Computed values

HSE06 run on Ca4O5Zn [C2/m, monoclinic] finished: calculated electronic band gap = 5.01 eV
r2SCAN+rVV10 run on ordered Ga0.5Al0.5N [P3m1, trigonal] finished: elastic shear modulus = 122 GPa, modulus of elasticity in tension = 306 GPa